crystal, symmetry, system, functional, ΔE vs. the undeformed cell [meV atom⁻¹], uniaxial normal stress (compression negative) [GPa]
FePt3, #123, uniaxially strained by +1.6% along [100], PET-OMat-S (machine-learned potential), 1.724, 2.356